InSbSe (space group Cm), at 300 K
functional: r2SCAN+rVV10
median mean free path of heat-carrying phonons: 44 nm
median phonon group velocity (heat-carrying modes): 1.5 km s⁻¹
median relaxation time of heat-carrying phonons: 26 ps

Rb₂TiP₂ (rubidium titanium phosphide) (space group Ibam), at 600 K
functional: r2SCAN+rVV10
median mean free path of heat-carrying phonons: 3.8 nm
median phonon group velocity (heat-carrying modes): 2.7 km s⁻¹
median relaxation time of heat-carrying phonons: 1.2 ps